First-principles data

When the gas-phase reaction BPhCl2 → BCl2 + Ph is calculated with a collision-limit estimate on CCSD(T)//PBE0-D3(BJ) (remark: not checked against measurements), the upper limit of log10 k∞ (k∞ in s⁻¹) at 200 °C is -35.0, the upper limit of log10 k∞ (k∞ in s⁻¹) at 300 °C is -25.5 and the upper limit of log10 k∞ (k∞ in s⁻¹) at 400 °C is -18.8.
We ran a collision-limit estimate on PBE0-D3(BJ) on the gas-phase reaction Ga(CH2tBu)Cl2 → GaCl2 + CH2tBu (remark: not checked against measurements) and found that its upper limit of log10 k∞ (k∞ in s⁻¹) at 200 °C is -12.6, its upper limit of log10 k∞ (k∞ in s⁻¹) at 300 °C is -6.8 and its upper limit of log10 k∞ (k∞ in s⁻¹) at 400 °C is -2.8.
When the gas-phase reaction MgCl(OtBu) → MgCl + OtBu is calculated with a collision-limit estimate on r²SCAN-D4//PBE0-D3(BJ) (remark: not checked against measurements), the upper limit of log10 k∞ (k∞ in s⁻¹) at 200 °C is -22.8, the upper limit of log10 k∞ (k∞ in s⁻¹) at 300 °C is -15.6 and the upper limit of log10 k∞ (k∞ in s⁻¹) at 400 °C is -10.5.
We ran a collision-limit estimate on PBE0-D3(BJ) on the gas-phase reaction MoO2(iPr-amd)2 → MoO2(iPr-amd) + iPr-amd (iPr-amd: N,N'-diisopropylacetamidinato) (remark: not checked against measurements) and found that its upper limit of log10 k∞ (k∞ in s⁻¹) at 200 °C is -6.6, its upper limit of log10 k∞ (k∞ in s⁻¹) at 300 °C is -1.5 and its upper limit of log10 k∞ (k∞ in s⁻¹) at 400 °C is 2.1.
When the gas-phase reaction RhCp(CO)(NMe3) → RhCp(NMe3) + CO is calculated with a collision-limit estimate on CCSD(T)//PBE0-D3(BJ) (remark: not checked against measurements), the upper limit of log10 k∞ (k∞ in s⁻¹) at 200 °C is -5.3, the upper limit of log10 k∞ (k∞ in s⁻¹) at 300 °C is -1.0 and the upper limit of log10 k∞ (k∞ in s⁻¹) at 400 °C is 2.0.
We ran a collision-limit estimate on PBE0-D3(BJ) on the gas-phase reaction Zn(vinyl)2 → Zn(vinyl) + vinyl (remark: not checked against measurements) and found that its upper limit of log10 k∞ (k∞ in s⁻¹) at 200 °C is -17.3, its upper limit of log10 k∞ (k∞ in s⁻¹) at 300 °C is -11.0 and its upper limit of log10 k∞ (k∞ in s⁻¹) at 400 °C is -6.5.
When the gas-phase reaction NbF4(OMe) → NbF4 + OMe is calculated with a collision-limit estimate on r²SCAN-D4//PBE0-D3(BJ) (remark: not checked against measurements), the upper limit of log10 k∞ (k∞ in s⁻¹) at 200 °C is -22.7, the upper limit of log10 k∞ (k∞ in s⁻¹) at 300 °C is -15.3 and the upper limit of log10 k∞ (k∞ in s⁻¹) at 400 °C is -10.2.
We ran a collision-limit estimate on r²SCAN-D4//PBE0-D3(BJ) on the gas-phase reaction TiCl2(OH)2 → TiCl(OH)2 + Cl (remark: not checked against measurements) and found that its upper limit of log10 k∞ (k∞ in s⁻¹) at 200 °C is -29.6, its upper limit of log10 k∞ (k∞ in s⁻¹) at 300 °C is -21.5 and its upper limit of log10 k∞ (k∞ in s⁻¹) at 400 °C is -15.8.